DFT results

RPBE run on RhAs3 (Im-3) finished: C33 = 208 GPa, C44 = 67.3 GPa, C66 = 67.3 GPa